First-principles data

PBEsol0 gives tetragonal Ga3AsSb2 (I-4m2, no. 119) ([001] axis strained uniaxially by +2.4%) a calculated Eg^dir of 1.190 eV. DFT-PBEsol predicts that InGaAlP3 (P3m1) (on the lattice of InGaAlAs3) has a calculated Eg^dir of 0.586 eV. DFT-r2SCAN predicts that GeSc2Se2Te2 (I-4m2) has a calculated Eg^dir of 0.830 eV. DFT-PBEsol gives ScInN2 (R-3m) (-2.25% uniaxial strain along [0001], other dimensions held) a calculated Eg^dir of 2.686 eV.